Calculated properties

* tetragonal intermetallic Fe2Co3Pt5(110) surface (space group P4/mmm, no. 123), 3.8 Å slab: DFT (PBEsol) γ_surf 2.47 J m⁻²
* RhAl6Ge2 (space group P-62m), (10-10) surface, 17.5 Å film: r²SCAN+SOC γ_surf 0.74 J m⁻²
* trigonal PdPtSb2 (palladium platinum antimonide) (space group P-3m1, no. 164), (10-10) face, 7.1 Å slab: PET-OMat-S (machine-learned potential) γ_surf 0.56 J m⁻²
* MnCu2Ga (space group Fm-3m), (110) surface, 4.1 Å film: SevenNet-l3i5 (machine-learned potential) γ_surf 1.10 J m⁻²
* tetragonal intermetallic Mg8Bi(101) surface (space group I4/mmm, no. 139), 12.1 Å slab: DFT (PBEsol) γ_surf 0.72 J m⁻²
* tetragonal Zr2N2O(101) surface (space group I4/mmm, no. 139), 3.8 Å slab: DFT (LDA) (remark: doubtful: it includes the strain energy of another functional's geometry) γ_surf 1.10 J m⁻²
* LaRuFeP2 (space group I-4m2), (100) surface, 7.8 Å film: DFT (PBEsol) γ_surf 1.81 J m⁻²
* LuSn2 (space group Cmcm), (001) surface, 8.5 Å film: HSE12 (remark: doubtful: it includes the strain energy of another functional's geometry) γ_surf 0.94 J m⁻²
* hexagonal intermetallic CoNi(11-20) surface (space group P-6m2, no. 187), 7.4 Å slab: DFT (LDA) (remark: doubtful: it includes the strain energy of another functional's geometry) γ_surf 3.13 J m⁻²
* orthorhombic intermetallic Pd3Au3Cu2(100) surface (space group Immm, no. 71), 9.8 Å slab: hybrid DFT (HSE06) (remark: doubtful: it includes the strain energy of another functional's geometry) γ_surf 1.38 J m⁻²
* cubic intermetallic SrAuBi(110) surface (space group F-43m, no. 216), 12.5 Å slab: DFT (PBEsol) γ_surf 0.64 J m⁻²
* ScPd7As2 (space group I4/mmm), (100) surface, 6.0 Å film: hybrid DFT (HSE06) (remark: doubtful: it includes the strain energy of another functional's geometry) γ_surf 1.19 J m⁻²